Computed values

Compound  Symmetry  Theory  Free-carrier plasma energy without interband screening [eV]  Unscreened plasma energy (minimum over polarisation directions) [eV]  Localised surface plasmon Q factor (−ε1/ε2) for 633 nm light  Percentage of solar radiation absorbed by an opaque slab [%]  Visible light transmittance of a 10 nm film [%]  Spectral width of the hyperbolic regime [eV]
Ga3Pd5Ba  Cmcm  DFT (r2SCAN)  3.63  3.09  0.40  37  29  0.00